crystal, symmetry, theory, electronic DOS in a window of about ±0.4 eV centered on the Fermi energy [states/eV per atom]
Ti4Si3Ge, P2/m, AM05, 0.577
TiHfSe4, P-3m1, WC, 0.232